CH3CH2OH(ads) → CH3CH2O(ads) + H(ads) on the Ru(0001) surface | RPBE//rev-vdW-DF2 (remark: not checked against measurements) | reaction energy (each species adsorbed separately) -0.54 eV